Computed values

Compound  Symmetry  Functional  Nearest neighbours (Sb–O) [Å]  Nearest neighbours (Fe–O) [Å]  Nearest neighbours (Ca–O) [Å]
Ca2FeSbO6  P21/m  r²SCAN+U  1.96  1.98  2.33